Calculated properties

| Crystal | Case | Method | Remark | Result |
|---|---|---|---|---|
| two-atom system of uncharged H and Ge in free space | lowest-energy state found, with respect to the isolated atoms | scalar-relativistic CCSD(T) | not checked against measurements | interaction potential at an internuclear distance of 1.2 Å -1.032 eV; interaction potential at an internuclear distance of 1.3 Å -2.044 eV |
| two-atom system of uncharged Se and La in free space | lowest-energy state found, with respect to the isolated atoms | scalar-relativistic ωB97M-V | not checked against measurements | interaction potential at an internuclear distance of 1.3 Å 70.28 eV; interaction potential at an internuclear distance of 1.4 Å 47.16 eV; interaction potential at an internuclear distance of 1.5 Å 30.68 eV; interaction potential at an internuclear distance of 1.6 Å 19.07 eV; interaction potential at an internuclear distance of 1.8 Å 5.378 eV; interaction potential at an internuclear distance of 2 Å -1.157 eV |
| two-atom system of uncharged Cd and Tl in free space | lowest-energy state found, with respect to the isolated atoms | scalar-relativistic LDA | not checked against measurements; lacks spin-orbit coupling, which matters here | interaction potential at an internuclear distance of 2 Å 3.961 eV; interaction potential at an internuclear distance of 2.2 Å 1.165 eV; interaction potential at an internuclear distance of 2.4 Å -0.020 eV; interaction potential at an internuclear distance of 2.6 Å -0.482 eV; interaction potential at an internuclear distance of 2.8 Å -0.616 eV |
| two-atom system of uncharged Rb and Pt in free space | lowest-energy state found, with respect to the isolated atoms | scalar-relativistic r2SCAN | not checked against measurements | interaction potential at an internuclear distance of 0.35 Å 9806.0 eV; interaction potential at an internuclear distance of 0.4 Å 6757.2 eV; interaction potential at an internuclear distance of 0.45 Å 4758.0 eV; interaction potential at an internuclear distance of 0.5 Å 3376.6 eV; interaction potential at an internuclear distance of 0.6 Å 1797.2 eV; interaction potential at an internuclear distance of 0.7 Å 1037.4 eV |
| two-atom system of uncharged Cs and W in free space | lowest-energy state found, with respect to the isolated atoms | scalar-relativistic MP2 | not checked against measurements; lacks spin-orbit coupling, which matters here | interaction potential at an internuclear distance of 2 Å 5.173 eV; interaction potential at an internuclear distance of 2.2 Å 2.010 eV; interaction potential at an internuclear distance of 2.4 Å 0.645 eV |
| two-atom system of uncharged B and Au in free space | lowest-energy state found, with respect to the isolated atoms | scalar-relativistic ωB97M-V | not checked against measurements | interaction potential at an internuclear distance of 0.5 Å 633.0 eV; interaction potential at an internuclear distance of 0.6 Å 361.7 eV; interaction potential at an internuclear distance of 0.7 Å 211.8 eV; interaction potential at an internuclear distance of 0.8 Å 123.1 eV; interaction potential at an internuclear distance of 0.9 Å 72.01 eV; interaction potential at an internuclear distance of 1 Å 42.14 eV |
| two-atom system of uncharged He and Y in free space | lowest-energy state found, with respect to the isolated atoms | scalar-relativistic r2SCAN | not checked against measurements | interaction potential at an internuclear distance of 2.2 Å 0.367 eV; interaction potential at an internuclear distance of 2.4 Å 0.263 eV; interaction potential at an internuclear distance of 2.6 Å 0.196 eV; interaction potential at an internuclear distance of 2.8 Å 0.147 eV; interaction potential at an internuclear distance of 3 Å 0.108 eV; interaction potential at an internuclear distance of 3.25 Å 0.071 eV |
| an isolated pair of neutral P and Bi atoms | lowest electronic state found, relative to the separate atoms | scalar-relativistic r2SCAN | not checked against measurements; lacks spin-orbit coupling, which matters here | interaction potential at an internuclear distance of 1 Å 154.7 eV; interaction potential at an internuclear distance of 1.1 Å 101.8 eV; interaction potential at an internuclear distance of 1.2 Å 67.79 eV; interaction potential at an internuclear distance of 1.3 Å 45.02 eV; interaction potential at an internuclear distance of 1.4 Å 29.32 eV; interaction potential at an internuclear distance of 1.5 Å 18.34 eV |
| two-atom system of uncharged N and Br in free space | lowest-energy state found, with respect to the isolated atoms | scalar-relativistic Hartree-Fock | not checked against measurements | interaction potential at an internuclear distance of 0.125 Å 11495.7 eV; interaction potential at an internuclear distance of 0.15 Å 8274.4 eV; interaction potential at an internuclear distance of 0.2 Å 4754.5 eV; interaction potential at an internuclear distance of 0.25 Å 3051.7 eV; interaction potential at an internuclear distance of 0.3 Å 2073.1 eV; interaction potential at an internuclear distance of 0.35 Å 1418.4 eV |
| two-atom system of uncharged Sc and Se in free space | lowest-energy state found, with respect to the isolated atoms | scalar-relativistic Hartree-Fock | not checked against measurements | interaction potential at an internuclear distance of 1.2 Å 53.91 eV; interaction potential at an internuclear distance of 1.3 Å 36.30 eV; interaction potential at an internuclear distance of 1.4 Å 24.75 eV; interaction potential at an internuclear distance of 1.5 Å 16.30 eV; interaction potential at an internuclear distance of 1.6 Å 10.12 eV; interaction potential at an internuclear distance of 1.8 Å 2.727 eV |
| two-atom system of uncharged Al and Cu in free space | lowest-energy state found, with respect to the isolated atoms | scalar-relativistic PBE0 | not checked against measurements | interaction potential at an internuclear distance of 1.1 Å 33.81 eV; interaction potential at an internuclear distance of 1.2 Å 21.45 eV; interaction potential at an internuclear distance of 1.3 Å 13.70 eV; interaction potential at an internuclear distance of 1.4 Å 8.647 eV; interaction potential at an internuclear distance of 1.5 Å 5.092 eV; interaction potential at an internuclear distance of 1.6 Å 2.620 eV |
| two-atom system of uncharged Zr and Lu in free space | lowest-energy state found, with respect to the isolated atoms | scalar-relativistic r2SCAN | not checked against measurements | interaction potential at an internuclear distance of 0.35 Å 9580.2 eV; interaction potential at an internuclear distance of 0.4 Å 6560.1 eV; interaction potential at an internuclear distance of 0.45 Å 4618.8 eV; interaction potential at an internuclear distance of 0.5 Å 3281.9 eV; interaction potential at an internuclear distance of 0.6 Å 1706.5 eV; interaction potential at an internuclear distance of 0.7 Å 961.5 eV |
| an isolated pair of neutral Ge and Ta atoms | lowest electronic state found, relative to the separate atoms | scalar-relativistic r2SCAN | not checked against measurements | interaction potential at an internuclear distance of 0.35 Å 8112.1 eV; interaction potential at an internuclear distance of 0.4 Å 5484.0 eV; interaction potential at an internuclear distance of 0.45 Å 3843.9 eV; interaction potential at an internuclear distance of 0.5 Å 2763.1 eV; interaction potential at an internuclear distance of 0.6 Å 1466.9 eV; interaction potential at an internuclear distance of 0.7 Å 801.8 eV |
| two-atom system of uncharged Cd and Cs in free space | lowest-energy state found, with respect to the isolated atoms | scalar-relativistic PBE0 | not checked against measurements | interaction potential at an internuclear distance of 0.8 Å 742.3 eV; interaction potential at an internuclear distance of 0.9 Å 471.9 eV; interaction potential at an internuclear distance of 1 Å 299.7 eV; interaction potential at an internuclear distance of 1.1 Å 192.9 eV; interaction potential at an internuclear distance of 1.2 Å 126.9 eV; interaction potential at an internuclear distance of 1.3 Å 85.50 eV |
| two-atom system of uncharged Ti and In in free space | lowest-energy state found, with respect to the isolated atoms | scalar-relativistic PBE0 | not checked against measurements | interaction potential at an internuclear distance of 1.2 Å 67.47 eV; interaction potential at an internuclear distance of 1.3 Å 45.55 eV; interaction potential at an internuclear distance of 1.4 Å 30.87 eV; interaction potential at an internuclear distance of 1.5 Å 21.03 eV; interaction potential at an internuclear distance of 1.6 Å 14.27 eV; interaction potential at an internuclear distance of 1.8 Å 6.283 eV |
| an isolated pair of neutral Na and Xe atoms | lowest electronic state found, relative to the separate atoms | scalar-relativistic ωB97M-V | not checked against measurements; the basis may hold a barely bound electron too tightly | interaction potential at an internuclear distance of 0.35 Å 2998.0 eV |
| two-atom system of uncharged Nb and I in free space | lowest-energy state found, with respect to the isolated atoms | scalar-relativistic MP2 | not checked against measurements | interaction potential at an internuclear distance of 0.35 Å 8450.9 eV; interaction potential at an internuclear distance of 0.4 Å 5803.9 eV; interaction potential at an internuclear distance of 0.45 Å 4171.9 eV; interaction potential at an internuclear distance of 0.5 Å 3105.3 eV; interaction potential at an internuclear distance of 0.6 Å 1792.8 eV; interaction potential at an internuclear distance of 0.7 Å 1042.6 eV |
| two-atom system of uncharged Ge and Nb in free space | lowest-energy state found, with respect to the isolated atoms | scalar-relativistic PBE0 | not checked against measurements | interaction potential at an internuclear distance of 2.2 Å -2.039 eV |
| an isolated pair of neutral Sb and Ir atoms | lowest electronic state found, relative to the separate atoms | scalar-relativistic LDA | not checked against measurements; lacks spin-orbit coupling, which matters here | interaction potential at an internuclear distance of 1.1 Å 195.1 eV; interaction potential at an internuclear distance of 1.2 Å 124.7 eV; interaction potential at an internuclear distance of 1.3 Å 79.50 eV; interaction potential at an internuclear distance of 1.4 Å 49.13 eV; interaction potential at an internuclear distance of 1.5 Å 28.89 eV; interaction potential at an internuclear distance of 1.6 Å 15.73 eV |
| two-atom system of uncharged Rh and Pd in free space | lowest-energy state found, with respect to the isolated atoms | scalar-relativistic Hartree-Fock | not checked against measurements | interaction potential at an internuclear distance of 0.8 Å 562.6 eV; interaction potential at an internuclear distance of 0.9 Å 332.3 eV; interaction potential at an internuclear distance of 1 Å 202.9 eV; interaction potential at an internuclear distance of 1.1 Å 127.8 eV; interaction potential at an internuclear distance of 1.2 Å 82.82 eV; interaction potential at an internuclear distance of 1.3 Å 53.51 eV |
| two-atom system of uncharged Al and Co in free space | lowest-energy state found, with respect to the isolated atoms | scalar-relativistic MP2 | not checked against measurements | interaction potential at an internuclear distance of 1 Å 52.01 eV; interaction potential at an internuclear distance of 2 Å -1.244 eV |
| two-atom system of uncharged Re and Au in free space | lowest-energy state found, with respect to the isolated atoms | scalar-relativistic MP2 | not checked against measurements | interaction potential at an internuclear distance of 0.45 Å 7781.0 eV; interaction potential at an internuclear distance of 0.5 Å 5439.1 eV; interaction potential at an internuclear distance of 1 Å 320.8 eV |
| two-atom system of uncharged F and Pt in free space | lowest-energy state found, with respect to the isolated atoms | scalar-relativistic MP2 | not checked against measurements; lacks spin-orbit coupling, which matters here | interaction potential at an internuclear distance of 0.8 Å 186.0 eV; interaction potential at an internuclear distance of 0.9 Å 111.3 eV; interaction potential at an internuclear distance of 1 Å 65.95 eV; interaction potential at an internuclear distance of 1.1 Å 37.78 eV; interaction potential at an internuclear distance of 1.2 Å 20.30 eV; interaction potential at an internuclear distance of 1.3 Å 9.629 eV |
| an isolated pair of neutral Lu and Os atoms | lowest electronic state found, relative to the separate atoms | scalar-relativistic PBE0 | not checked against measurements; lacks spin-orbit coupling, which matters here | interaction potential at an internuclear distance of 1.1 Å 154.2 eV; interaction potential at an internuclear distance of 1.2 Å 91.93 eV; interaction potential at an internuclear distance of 1.3 Å 54.15 eV; interaction potential at an internuclear distance of 1.4 Å 30.97 eV; interaction potential at an internuclear distance of 1.5 Å 16.80 eV; interaction potential at an internuclear distance of 1.6 Å 8.287 eV |